Calculated properties

Formula; Symmetry; Case; Method; Remark; Work function [eV]
BaIr2PdGa4; R-3m; (11-20) surface, 4.3 Å film; BEEF-vdW; -; 3.63
Ta3Te2; I4/mmm; sheet, 2 layers; rMS-RPBEl; doubtful; 3.57